r2SCAN+rVV10 predicts that a freestanding ZrO2 membrane with (110) faces and 8 cation layers, derived from the monoclinic P21/c polymorph (with 3 H2O taken up on each face per 39 Å² cell) (remark: not checked against measurements) has an out-of-plane distance between metal-ion layers 1 and 2, numbered from each free surface and averaged over the two of 1.575 Å, an out-of-plane distance between metal-ion layers 2 and 3, numbered from each free surface and averaged over the two of 2.075 Å, an out-of-plane distance between metal-ion layers 3 and 4, numbered from each free surface and averaged over the two of 1.553 Å and an out-of-plane distance between metal-ion layers 4 and 5, numbered from each free surface and averaged over the two of 2.098 Å.

r2SCAN+rVV10 predicts that a polar o-phase (Pca21) Hf0.5Zr0.5O2 (110) film with 8 layers of metal ions and vacuum on both sides (polar axis c, Hf and Zr in alternate planes, at +1.5% biaxial strain, bare) (remark: not checked against measurements) has an out-of-plane distance between metal-ion layers 1 and 2, numbered from each free surface and averaged over the two of 1.250 Å, an out-of-plane distance between metal-ion layers 2 and 3, numbered from each free surface and averaged over the two of 2.236 Å, an out-of-plane distance between metal-ion layers 3 and 4, numbered from each free surface and averaged over the two of 1.445 Å and an out-of-plane distance between metal-ion layers 4 and 5, numbered from each free surface and averaged over the two of 2.137 Å.

r2SCAN+rVV10 predicts that a polar o-phase (Pca21) HfO2 (001) film with 8 layers of metal ions and vacuum on both sides (polar axis c, with 2 H2O taken up on each face per 26 Å² cell, faces named by its polarization as cut) (remark: not checked against measurements; the film left that phase as it relaxed, and what it became depends on the search) has an interplanar spacing of cation planes 1 and 2, indexed from the surface the polarization points toward of 2.771 Å, an interplanar spacing of cation planes 2 and 3, indexed from the surface the polarization points toward of 2.323 Å, an interplanar spacing of cation planes 3 and 4, indexed from the surface the polarization points toward of 2.821 Å, an interplanar spacing of cation planes 4 and 5, indexed from the surface the polarization points toward of 2.300 Å, an interplanar spacing of cation planes 5 and 6, indexed from the surface the polarization points toward of 2.821 Å and an interplanar spacing of cation planes 6 and 7, indexed from the surface the polarization points toward of 2.317 Å.

r2SCAN+rVV10 gives an unsupported orthorhombic TiO2(100) film (α-PbO2 type, Pbcn, 2 cation layers) (indexed on a 4.5 × 5.5 × 4.9 Å cell, bare) (remark: not checked against measurements; the film left that phase as it relaxed, and what it became depends on the search) an out-of-plane distance between metal-ion layers 1 and 2, numbered from each free surface and averaged over the two of 2.173 Å.

r2SCAN+rVV10 predicts that a free-standing (01-12)-cut membrane of corundum-structured Al2O3 (R-3c) comprising 8 cationic layers (indexed on a 4.8 × 4.8 × 13.0 Å cell, with 1 × (O replaced by NH) on each face per 24 Å² cell) (remark: not checked against measurements) has an out-of-plane distance between metal-ion layers 1 and 2, numbered from each free surface and averaged over the two of 1.286 Å, an out-of-plane distance between metal-ion layers 2 and 3, numbered from each free surface and averaged over the two of 2.109 Å, an out-of-plane distance between metal-ion layers 3 and 4, numbered from each free surface and averaged over the two of 1.402 Å and an out-of-plane distance between metal-ion layers 4 and 5, numbered from each free surface and averaged over the two of 2.060 Å.

r2SCAN+rVV10 predicts that a free-standing (100) film of 5 cation layers cut from body-centred tetragonal (P42/mnm) ZnO (indexed on a 5.5 × 5.5 × 3.3 Å cell, bare) (remark: not checked against measurements) has an out-of-plane distance between metal-ion layers 1 and 2, numbered from each free surface and averaged over the two of 2.622 Å and an out-of-plane distance between metal-ion layers 2 and 3, numbered from each free surface and averaged over the two of 2.716 Å.

r2SCAN+rVV10 gives an unsupported orthorhombic SnO2(100) film (α-PbO2 type, Pbcn, 6 cation layers) (indexed on a 4.7 × 5.7 × 5.2 Å cell, bare) (remark: not checked against measurements) an out-of-plane distance between metal-ion layers 1 and 2, numbered from each free surface and averaged over the two of 2.340 Å, an out-of-plane distance between metal-ion layers 2 and 3, numbered from each free surface and averaged over the two of 2.355 Å and an out-of-plane distance between metal-ion layers 3 and 4, numbered from each free surface and averaged over the two of 2.363 Å.

r2SCAN+rVV10 predicts that a free-standing (100) film of 6 cation layers cut from β (C2/m) Ga2O3 (indexed on a 12.2 × 3.0 × 5.8 Å cell, 2×1 cell, with 4 HF taken up on each face per 35 Å² cell) (remark: not checked against measurements) has an out-of-plane distance between metal-ion layers 1 and 2, numbered from each free surface and averaged over the two of 2.968 Å, an out-of-plane distance between metal-ion layers 2 and 3, numbered from each free surface and averaged over the two of 2.977 Å and an out-of-plane distance between metal-ion layers 3 and 4, numbered from each free surface and averaged over the two of 2.969 Å.